cubic OsAl (No. 221), vacancy-mediated migration of Ru, occupying the Al lattice site, associated with a missing Al atom
functional: r²SCAN
remark: in the lowest pair an atom of Os has filled the Al vacancy and left its own site empty
Bader charge of Ru (in the lowest state): 0.03 e
magnetic moment of Ru (in the lowest state): 0.45 μB
relaxation volume (in the lowest state): -1.0 Å³
shortest Ru-Os distance (in the lowest state): 2.55 Å
shortest Ru-Al distance (in the lowest state): 2.84 Å

Ru(0001) slab with H adatoms in threefold fcc sites at full monolayer coverage, Ru atom (in a molecule with no bond to the surface; bonded to 10 C) of intact adsorbed Ru(EtCp)2, 0.99 nm⁻² coverage
functional: r²SCAN on r²SCAN+rVV10 geometries
remark: a charge-transfer final state, so the main line may lie higher
Bader charge of Ru (with the core hole, counting its charge): 0.36 e
adsorbate's gain of Bader electrons with the core hole (which overstates the charge transfer): 0.41

adsorbate-free Cu(100), Ru atom (bonded to H and 6 C, and to 4 Cu of the surface) of intact adsorbed Ru(EtCp)2, 0.99 nm⁻² coverage
functional: r²SCAN on r²SCAN+rVV10 geometries
remark: partly dissociated, with a bond stretched by over 18%
Bader charge of Ru (ground state): 0.26 e
Bader charge of Ru (with the core hole, counting its charge): -0.04 e
adsorbate's gain of Bader electrons with the core hole (which overstates the charge transfer): 1.12

interstitial Ru in amorphous ZrSiO₄, total charge 0, sample mean over the set of cells
functional: r²SCAN
remark: a learned potential made the glass; an electronic state is unsure
Bader charge of Ru (at the transition state of migration): 0.40 e
net spin moment (at the transition state of migration): 1 μB
distance from Ru to its nearest atom (at the transition state of migration): 1.98 Å
strain energy of the glass (at the transition state of migration): 1.39 eV